Simulation summary

## initially bare Pd(110), after adsorbing 7.0 Cl per nm², 0.86 nm² cell
r2SCAN+rVV10 results
remark: its electronic state is in doubt; r2SCAN+rVV10's magnetism here may be an artefact
mean net atomic charge (Bader) before modification, surface Pd that gains 2 added Cl neighbors: -0.02 e
⟨q_Bader⟩ after modification, surface Pd coordinated by 2 added Cl: 0.24 e
average initial length of the Pd–Pd back bonds left unbroken by the modification, for surface Pd atoms that bond to 2 added Cl: 2.707 Å
final mean length of surviving Pd–Pd back bonds at surface Pd coordinated by 2 added Cl: 2.766 Å

## fluorinated monoclinic HfO2(001), with 7.6 bridging F per nm², after replacing 3.8 O per nm² by 2 F each, periodic surface cell, 1.05 nm² in area
r2SCAN+rVV10 results
remark: the starting surface has a lower form
mean net atomic charge (Bader) before modification, surface Hf that gains 1 added F neighbors: 2.76 e
⟨q_Bader⟩ after modification, surface Hf coordinated by 1 added F: 2.80 e
mean interatomic distance prior to modification along the retained back-bonds to F and O neighbours, for surface Hf later bound to 1 newly introduced F: 2.167 Å
mean back-bond length after the modification step for surface hafnium bearing 1 added F (intact bonds to fluorine and oxygen only): 2.099 Å

## Si0.5Ge0.5(100)-(2×1), one H per dimer atom, with 4.9 HCl nm⁻² adsorbed, periodic surface cell, 1.23 nm² in area
r2SCAN+rVV10 results
remark: a rebuilt layer, which a real surface needn't reach; one random arrangement of the alloy
mean Bader charge on the unmodified surface, lifted Si bonded to 3 added Cl: 0.96 e
mean net Bader charge after modification, lifted surface Si atoms bonded to 3 added Cl atoms: 2.26 e
d_avg of uncleaved silicon–germanium back bonds before the surface is modified (surface Si subsequently raised and coordinated by 3 added Cl): 2.443 Å
average length of the intact Si–Ge back bonds after surface modification (lifted surface Si bonded to 3 added Cl): 2.371 Å

## initially bare AlN(10-10), after adsorbing 2.2 Cl per nm², 0.93 nm² cell
r2SCAN+rVV10 results
mean net atomic charge (Bader) before modification, surface Al that gains 1 added Cl neighbors: 2.43 e
⟨q_Bader⟩ after modification, surface Al coordinated by 1 added Cl: 2.47 e
⟨d(Al–N)⟩ of the intact back bonds before modification for surface Al bonded to 1 of the added Cl atoms: 1.810 Å
mean bond distance from surface Al carrying 1 added Cl to its back-bonded N neighbors, intact bonds, after modification: 1.867 Å

## F-adsorbed TiN(100) (θ = 5.6 F/nm², initially adsorbate-free surface), periodic surface cell, 0.71 nm² in area
r2SCAN+rVV10 results
mean net atomic charge (Bader) before modification, surface Ti that gains 1 added F neighbors: 1.84 e
⟨q_Bader⟩ after modification, surface Ti coordinated by 1 added F: 2.10 e
⟨d(Ti–N)⟩ of the intact back bonds before modification for surface Ti bonded to 1 of the added F atoms: 2.092 Å
mean bond distance from surface Ti carrying 1 added F to its back-bonded N neighbors, intact bonds, after modification: 2.165 Å

## initially clean Cu(111) after adsorption of 13.7 Br atoms per nm², periodic surface cell, 0.66 nm² in area
r2SCAN+rVV10 results
remark: a rebuilt layer, which a real surface needn't reach
mean net atomic charge (Bader) before modification, surface Cu that gains 1 added Br neighbors: -0.01 e
⟨q_Bader⟩ after modification, surface Cu coordinated by 1 added Br: 0.16 e
average initial length of the Cu–Cu back bonds left unbroken by the modification, for surface Cu atoms that bond to 1 added Br: 2.513 Å
final mean length of surviving Cu–Cu back bonds at surface Cu coordinated by 1 added Br: 2.513 Å

## hydroxylated monoclinic ZrO2(-111), with 4.5 bridging OH per nm², after adsorbing 0.8 HF per nm², 1.33 nm² cell
r2SCAN+rVV10 results
remark: a rebuilt layer, which a real surface needn't reach
mean net atomic charge (Bader) before modification, surface O that gains 1 added H neighbors: -1.26 e
⟨q_Bader⟩ after modification, surface O coordinated by 1 added H: -1.24 e
⟨d(O–Zr)⟩ of the intact back bonds before modification for surface O bonded to 1 of the added H atoms: 2.366 Å
mean bond distance from surface O carrying 1 added H to its back-bonded Zr neighbors, intact bonds, after modification: 2.319 Å

## a rearranged form of amorphous Al2O3 with OH, after replacing 3.6 OH per nm² by Cl, 1.11 nm² cell
r2SCAN+rVV10 results
remark: a rebuilt layer, which a real surface needn't reach; one patch of a glass that a learned potential made
mean net atomic charge (Bader) before modification, surface Al that gains 1 added Cl neighbors: 2.58 e
⟨q_Bader⟩ after modification, surface Al coordinated by 1 added Cl: 2.56 e
⟨d(Al–O)⟩ of the intact back bonds before modification for surface Al bonded to 1 of the added Cl atoms: 1.822 Å
mean bond distance from surface Al carrying 1 added Cl to its back-bonded O neighbors, intact bonds, after modification: 1.850 Å

## initially clean Mo(110) after adsorption of 10.7 S atoms per nm², periodic surface cell, 0.84 nm² in area
r2SCAN+rVV10 results
mean net atomic charge (Bader) before modification, surface Mo that gains 2 added S neighbors: -0.07 e
⟨q_Bader⟩ after modification, surface Mo coordinated by 2 added S: 0.38 e
average initial length of the Mo–Mo back bonds left unbroken by the modification, for surface Mo atoms that bond to 2 added S: 2.695 Å
final mean length of surviving Mo–Mo back bonds at surface Mo coordinated by 2 added S: 2.687 Å

## a rearranged form of bare β-Ga2O3(010), after adsorbing 14.6 H per nm², 1.37 nm² cell
r2SCAN+rVV10 results
remark: a rebuilt layer, which a real surface needn't reach
mean net atomic charge (Bader) before modification, surface O that gains 1 added H neighbors: -1.29 e
⟨q_Bader⟩ after modification, surface O coordinated by 1 added H: -1.28 e
⟨d(O–Ga)⟩ of the intact back bonds before modification for surface O bonded to 1 of the added H atoms: 1.887 Å
mean bond distance from surface O carrying 1 added H to its back-bonded Ga neighbors, intact bonds, after modification: 1.932 Å

## α-quartz SiO2(0001) with an initial geminal silanol density of 9.7 OH nm⁻², following HF adsorption at 5.6 nm⁻², periodic surface cell, 1.44 nm² in area
r2SCAN+rVV10 results
mean Bader charge on the unmodified surface, lifted O bonded to 1 added H: -1.49 e
mean net Bader charge after modification, lifted surface O atoms bonded to 1 added H atoms: -1.22 e

## F-adsorbed InP(110) (θ = 20.4 F/nm², initially adsorbate-free surface), periodic surface cell, 1.47 nm² in area
r2SCAN+rVV10 results
remark: a rebuilt layer, which a real surface needn't reach
mean Bader charge on the unmodified surface, lifted P bonded to 3 added F: -0.82 e
mean net Bader charge after modification, lifted surface P atoms bonded to 3 added F atoms: 2.57 e
d_avg of uncleaved phosphorus–indium back bonds before the surface is modified (surface P subsequently raised and coordinated by 3 added F): 2.509 Å
average length of the intact P–In back bonds after surface modification (lifted surface P bonded to 3 added F): 2.696 Å

## GaN(0001) with 75% of the surface Ga atoms terminated by OH and 25% by H2O, after adsorption of 3.8 HF/nm², periodic surface cell, 1.05 nm² in area
r2SCAN+rVV10 results
remark: a rebuilt layer, which a real surface needn't reach; the polar slab has an unscreened field; the starting surface has a lower form
mean Bader charge on the unmodified surface, lifted Ga bonded to 3 added F: 1.74 e
mean net Bader charge after modification, lifted surface Ga atoms bonded to 3 added F atoms: 2.11 e

## originally adsorbate-free Si(111) in the (2×2) adatom/rest-atom reconstruction, with 10.4 H nm⁻² added by adsorption, periodic surface cell, 1.53 nm² in area
r2SCAN+rVV10 results
remark: a rebuilt layer, which a real surface needn't reach
mean net atomic charge (Bader) before modification, surface Si that gains 1 added H neighbors: 0.03 e
⟨q_Bader⟩ after modification, surface Si coordinated by 1 added H: 0.67 e
average initial length of the Si–Si back bonds left unbroken by the modification, for surface Si atoms that bond to 1 added H: 2.383 Å
final mean length of surviving Si–Si back bonds at surface Si coordinated by 1 added H: 2.348 Å

## initially clean Al(110) after adsorption of 26.7 F atoms per nm², periodic surface cell, 0.90 nm² in area
r2SCAN+rVV10 results
remark: a rebuilt layer, which a real surface needn't reach
mean net atomic charge (Bader) before modification, surface Al that gains 1 added F neighbors: 0.07 e
average initial length of the Al–Al back bonds left unbroken by the modification, for surface Al atoms that bond to 1 added F: 2.837 Å
final mean length of surviving Al–Al back bonds at surface Al coordinated by 1 added F: 2.780 Å

## initially bare NiSi(010) surface (Pnma, shortest axis b) at an adsorbed Br coverage of 7.1 nm⁻², periodic surface cell, 1.13 nm² in area
r2SCAN+rVV10 results
remark: a rebuilt layer, which a real surface needn't reach; the starting surface has a lower form
mean net atomic charge (Bader) before modification, surface Si that gains 1 added Br neighbors: 0.29 e
⟨q_Bader⟩ after modification, surface Si coordinated by 1 added Br: 0.86 e
initial average length of the back bonds to nickel and silicon left intact by the modification, for surface silicon that binds 1 of the introduced bromine atoms: 2.365 Å
⟨d⟩ after modification (intact back bonds to Ni and Si, surface Si with 1 added Br): 2.306 Å

## reconstructed fluorinated wurtzite ZnO(10-10) surface bearing F, after replacement of 3.0 O atoms per nm² with 2 F each, periodic surface cell, 1.34 nm² in area
r2SCAN+rVV10 results
remark: a rebuilt layer, which a real surface needn't reach
mean net atomic charge (Bader) before modification, surface Zn that gains 1 added F neighbors: 1.36 e
⟨q_Bader⟩ after modification, surface Zn coordinated by 1 added F: 1.39 e
mean interatomic distance prior to modification along the retained back-bonds to F and O neighbours, for surface Zn later bound to 1 newly introduced F: 1.999 Å
mean back-bond length after the modification step for surface zinc bearing 1 added F (intact bonds to fluorine and oxygen only): 1.975 Å

## fluorine-modified β-Si3N4(10-10), obtained from the clean surface by replacing 3.0 N/nm² with 3 F apiece, periodic surface cell, 1.32 nm² in area
r2SCAN+rVV10 results
remark: a rebuilt layer, which a real surface needn't reach
mean net atomic charge (Bader) before modification, surface Si that gains 1 added F neighbors: 3.15 e
⟨q_Bader⟩ after modification, surface Si coordinated by 1 added F: 3.25 e
⟨d(Si–N)⟩ of the intact back bonds before modification for surface Si bonded to 1 of the added F atoms: 1.736 Å
mean bond distance from surface Si carrying 1 added F to its back-bonded N neighbors, intact bonds, after modification: 1.721 Å

## reorganized amorphous InGaZnO4 surface with OH termination after HF adsorption to a coverage of 5.2 nm⁻², periodic surface cell, 1.16 nm² in area
r2SCAN+rVV10 results
remark: a rebuilt layer, which a real surface needn't reach; one patch of a glass that a learned potential made
mean net atomic charge (Bader) before modification, surface In that gains 1 added F neighbors: 1.98 e
⟨q_Bader⟩ after modification, surface In coordinated by 1 added F: 2.03 e
⟨d(In–O)⟩ of the intact back bonds before modification for surface In bonded to 1 of the added F atoms: 2.182 Å
mean bond distance from surface In carrying 1 added F to its back-bonded O neighbors, intact bonds, after modification: 2.166 Å

## initially bare NiAl(110), after adsorbing 4.3 Cl per nm², 0.92 nm² cell
r2SCAN+rVV10 results
mean net atomic charge (Bader) before modification, surface Al that gains 1 added Cl neighbors: 1.51 e
⟨q_Bader⟩ after modification, surface Al coordinated by 1 added Cl: 1.86 e
⟨d(Al–Ni)⟩ of the intact back bonds before modification for surface Al bonded to 1 of the added Cl atoms: 2.508 Å
mean bond distance from surface Al carrying 1 added Cl to its back-bonded Ni neighbors, intact bonds, after modification: 2.495 Å

## a rearranged form of hydroxylated hexagonal La2O3(0001), with OH, after adsorbing 6.7 HCl per nm², 1.20 nm² cell
r2SCAN+rVV10 results
remark: a rebuilt layer, which a real surface needn't reach
mean Bader charge on the unmodified surface, lifted La bonded to 2 added Cl: 2.13 e
mean net Bader charge after modification, lifted surface La atoms bonded to 2 added Cl atoms: 2.21 e
d_avg of uncleaved lanthanum–oxygen back bonds before the surface is modified (surface La subsequently raised and coordinated by 2 added Cl): 2.470 Å
average length of the intact La–O back bonds after surface modification (lifted surface La bonded to 2 added Cl): 2.495 Å

## anatase TiO2(101) with 3.4 HCl per nm² adsorbed on the clean surface, periodic surface cell, 1.16 nm² in area
r2SCAN+rVV10 results
mean net atomic charge (Bader) before modification, surface Ti that gains 1 added Cl neighbors: 2.30 e
⟨q_Bader⟩ after modification, surface Ti coordinated by 1 added Cl: 2.34 e
⟨d(Ti–O)⟩ of the intact back bonds before modification for surface Ti bonded to 1 of the added Cl atoms: 1.912 Å
mean bond distance from surface Ti carrying 1 added Cl to its back-bonded O neighbors, intact bonds, after modification: 1.967 Å

## hydroxylated rutile SnO2(110), with 4.7 terminal OH and 4.7 bridging OH per nm², after adsorbing 6.2 HCl per nm², periodic surface cell, 1.29 nm² in area
r2SCAN+rVV10 results
remark: sensitive to the slab's thickness
mean net atomic charge (Bader) before modification, surface O that gains 1 added H neighbors: -1.24 e
⟨q_Bader⟩ after modification, surface O coordinated by 1 added H: -1.25 e

## initially clean Ru(10-10) after adsorption of 2.2 O atoms per nm², periodic surface cell, 0.92 nm² in area
r2SCAN+rVV10 results
remark: r2SCAN+rVV10's magnetism here may be an artefact
mean net atomic charge (Bader) before modification, surface Ru that gains 1 added O neighbors: -0.04 e
⟨q_Bader⟩ after modification, surface Ru coordinated by 1 added O: 0.25 e
average initial length of the Ru–Ru back bonds left unbroken by the modification, for surface Ru atoms that bond to 1 added O: 2.633 Å
final mean length of surviving Ru–Ru back bonds at surface Ru coordinated by 1 added O: 2.653 Å